DFT results

Ba2Mg5Ag4 (Fmmm) was studied in r2SCAN meta-GGA, where its elastic stiffness C11 equals 55.9 GPa, its elastic stiffness C12 equals 26.4 GPa, its elastic stiffness C13 equals 34.9 GPa, its elastic stiffness C22 equals 37.4 GPa, its elastic stiffness C23 equals 37.5 GPa and its elastic stiffness C33 equals 49.1 GPa.
Within r2SCAN+U, Sr2VF7 (P2_1/c, #14) is found to have an elastic stiffness C11 of 108 GPa, an elastic stiffness C12 of 58.3 GPa, an elastic stiffness C13 of 58.2 GPa, an elastic stiffness C22 of 141 GPa, an elastic stiffness C23 of 63.4 GPa and an elastic stiffness C33 of 127 GPa.
C15 TiCo2 was studied in r2SCAN meta-GGA, where its elastic stiffness C11 equals 250 GPa, its elastic stiffness C12 equals 142 GPa and its elastic stiffness C44 equals 103 GPa.
C8H8HoNO9 (P-1, #2) was studied in r2SCAN+rVV10, where its elastic stiffness C11 equals 44.1 GPa, its elastic stiffness C12 equals 15.6 GPa, its elastic stiffness C13 equals 22.2 GPa, its elastic stiffness C22 equals 63.1 GPa, its elastic stiffness C23 equals 37.6 GPa and its elastic stiffness C33 equals 88.6 GPa.
Within r2SCAN meta-GGA, AuSn4SeS2 (P2/m, #10) is found to have an elastic stiffness C11 of 94.7 GPa, an elastic stiffness C12 of 36.7 GPa, an elastic stiffness C13 of 57.9 GPa, an elastic stiffness C22 of 82.1 GPa, an elastic stiffness C23 of 43.6 GPa and an elastic stiffness C33 of 82.3 GPa.
Ca2Pd2Al3 (C2/m) was studied in r2SCAN meta-GGA, where its elastic stiffness C11 equals 86.9 GPa, its elastic stiffness C12 equals 41.1 GPa, its elastic stiffness C13 equals 33.1 GPa, its elastic stiffness C22 equals 142 GPa, its elastic stiffness C23 equals 66.5 GPa and its elastic stiffness C33 equals 146 GPa.
Within r2SCAN meta-GGA, Sc4Sn2CN (P-3m1, #164) is found to have an elastic stiffness C11 of 214 GPa, an elastic stiffness C12 of 62.6 GPa, an elastic stiffness C13 of 51.4 GPa, an elastic stiffness C33 of 217 GPa, an elastic stiffness C44 of 68.5 GPa and an elastic stiffness C14 of 1.3 GPa.
Ba2Pt5P (I4mm, #107) was studied in r2SCAN meta-GGA, where its elastic stiffness C11 equals 171 GPa, its elastic stiffness C12 equals 91.5 GPa, its elastic stiffness C13 equals 82.7 GPa, its elastic stiffness C33 equals 167 GPa, its elastic stiffness C44 equals 45.2 GPa and its elastic stiffness C66 equals 29.4 GPa.
Within r2SCAN meta-GGA, Mg2Ti3O8 (C2/m, #12) is found to have an elastic stiffness C46 of -25.9 GPa.
Within r2SCAN+rVV10, Cu2As4S3Cl2 (P2_1/m, #11) is found to have an elastic stiffness C46 of 0.3 GPa.
Within r2SCAN+rVV10, Ca2BiF (P2_1/c, #14) is found to have an elastic stiffness C44 of 25.6 GPa, an elastic stiffness C55 of 18.1 GPa, an elastic stiffness C66 of 27.6 GPa, an elastic stiffness C15 of 9.6 GPa, an elastic stiffness C25 of 2.2 GPa and an elastic stiffness C35 of -3.6 GPa.
Within r2SCAN meta-GGA, Ti6C2O2N (C2/m, #12) is found to have an elastic stiffness C46 of 5.6 GPa.